Calculated properties

Compound	Symmetry	System	Method	Density of states within about 0.4 eV of the Fermi energy [states/eV per atom]	Energy relative to the unstrained structure [meV/atom]	Direction-averaged in-plane stress σ_ip (positive for tension) [GPa]
NbSeTe	P3m1	(0001)-plane biaxial strain: -2.4%	PBE+D3(BJ)	0.782	14.26	-4.041